Compound  Symmetry  System  Functional  Remark  Result  measured
KWO3  Pm-3m  (210) surface  DFT (r2SCAN)  -  surface energy 1.43 J/m2  -
(Ti, Zr)-codoped Σ5(100) twist GB of Cu  -  -  VASP (PBEsol)  -  work of separation 3.17 J/m²; segregation energy -0.870 eV per solute  -
palladium tungsten sulfide PdWS$_2$  P6$_3$mc, no. 186  -  r²SCAN+rVV10  -  energy of formation -0.50 eV/atom  -
intermetallic Zr$_3$Mo$_2$Ga$_4$  P6$_3$/mcm, no. 193  (10$\bar{1}$0) surface plane  DFT (r2SCAN)  -  work function 4.79 eV  -
NiPtAl2  Fm-3m  -  DFT (PBE)  -  volume 13.5 Å³/atom  -
BiTiO$_3$Br  C2/m, no. 12  -  hybrid DFT (HSE06)  -  theoretical least direct gap 3.52 eV  -
intermetallic La$_3$Tl$_5$  Cmcm, no. 63  (111) surface plane  DFT (r2SCAN)  -  work function 3.20 eV  -
Sr$_2$(PO$_4$)I  P2$_1$/c, no. 14  -  evGW0 from r²SCAN  -  least direct gap by evGW0 7.07 eV  -
copper tantalum technetium sulfide CuTaTc$_2$S$_4$  P$\bar{1}$, no. 2  -  DFT (r2SCAN)  -  net moment 0.00 μB/atom  -
B-doped 4H-SiC (10^18.05 cm⁻³) grown at 1800 °C with an anion share of 1  -  -  Ours   (r²SCAN)  -  log10 of the holes per cm³ 17.45; acceptor level 0.165 eV; log10 of the compensating charge per cm³ 12.51; supersaturation -0.793 eV  -
silver magnesium indium telluride AgMg$_2$InTe$_4$  P2$_1$/m, no. 11  -  DFT (r2SCAN)  -  density 5.38 g/cm³; energy above competing phases 135 meV/atom; cohesive energy 2.80 eV/atom  -
strained Al$_{20}$Ga$_{28}$N$_{48}$:Sn with ε = +2%  -  -  VASP (PBEsol, Makov-Payne)  -  (+/−) depth -0.541 eV; correlation energy U 1.16 eV; optical ionisation energy 0.620 eV  -
rock-salt hafnium(IV) carbide  -  -  DFT (r2SCAN)  -  energy of formation -1.09 eV/atom  formation enthalpy -219 kJ/mol (NaCl type)
TlBaOBr  C2/m, no. 12  -  rev-vdW-DF2  -  theoretical band gap 1.94 eV  -
barium gold scandium oxide Ba$_2$AuScO$_6$  Fm$\bar{3}$m, no. 225  -  DFT (r2SCAN)  -  volume 13.7 Å³/atom  -
CaCuSb  P63/mmc  (10-13) surface  DFT (PBE)  -  surface energy 0.78 J/m2  -
Be-doped GaP (10^17 cm⁻³) grown at 700 °C with an anion share of 0.3  -  -  VASP (PBEsol with hybrid band edges)  an upper limit  log10 of the compensating charge per cm³ 12  -
3.2-µm-thick 4H-Al$_3$GaN$_4$ layer with a doping concentration of 2 × 10¹⁵ cm⁻³  -  -  DFT (PBEsol)  -  energy above the binaries 12.8 meV per atom  -
Ba$_2$(O$_2$)Cl$_2$  C2/m, no. 12  -  vdW-DF-cx  -  volume 24.3 Å³/atom  -
crystal of silicon grown at 1200 °C with gallium impurities at a density of 10^20.47 cm⁻³  -  -  Ours   (r²SCAN)  -  log10 of the holes per cm³ 20.47; log10 of the compensating charge per cm³ 14.66; supersaturation -0.0254 eV  -
GaAlSeS$_2$  P$\bar{3}$m1, no. 164  -  hybrid DFT (HSE06)  -  theoretical band gap 2.47 eV  -
TiAl3-type TaPd$_3$  -  -  DFT (r2SCAN)  -  density 13.68 g/cm³; energy above competing phases -52 meV/atom; cohesive energy 5.52 eV/atom; states at Fermi level 0.33 per eV per atom  -
Mo3B2S9  P-62m  (0001) surface  r²SCAN+rVV10  -  surface energy 0.17 J/m2  -
potassium lanthanum hafnium oxide KLaHfO$_4$  P$\bar{4}$2$_1$m, no. 113  -  DFT (r2SCAN)  -  volume 15.8 Å³/atom  -